compound, symmetry, system, functional, remark, ¹⁷O A_iso [MHz], electron–nuclear dipolar coupling constant T for ¹⁷O (A∥ = A_iso + 2T) [MHz]
monoclinic HfO2, No. 14, "S_O–S_O complex, charge +1, spin 1/2, on the O site with 3 Hf at a mean 2.08 Å and the O site with 3 Hf at a mean 2.08 Å, about C1 symmetry, nucleus: O with 4 Hf at 2.14 to 2.26 Å, 2.97 Å from the atom with the most spin", r2SCAN on HSE06 geometries, this charge is never the stable one; in a test radical the isotropic part was over 25% off the all-electron value, -10.3, -2.65